Computed values

Compound; Symmetry; Case; Theory; Electron affinity (EA) [eV]
YZnPS; -; Se substituting for S in a sheet, 1 in 8; r2SCAN+D3(BJ)-ATM; 5.1
MgPb6S7 (1 0 0); C2/m, no. 12; 12.9 Å film; HSE06 hybrid DFT; 3.0